DFT results

compound; case; method; remark; result
near-interface Ga vacancy, Al₂O₃ on (0001) GaN; interface 1 (Al₂O₃ on Ga-polar GaN(0001)), 3.4 Å into the GaN; r²SCAN; "one site in one model; one charge is only metastable; the defect moves or rebonds away from this site; includes a wider rearrangement of the stack; the same calculation in HSE06 missed its lab check"; "+4/+3 trap level above the GaN valence band edge -0.12 eV; +2/+1 trap level above the GaN valence band edge 2.46 eV"
a Ga vacancy near the interface of SiO2 on GaN(1-100); 6.2 Å into the GaN from interface 2, at a site bonded to 4 N; TASK; "one site in one model; the same calculation in HSE06 missed its lab check"; "0/-1 trap level above the GaN valence band edge 0.92 eV; -1/-2 trap level above the GaN valence band edge 1.43 eV; -2/-3 trap level above the GaN valence band edge 1.93 eV"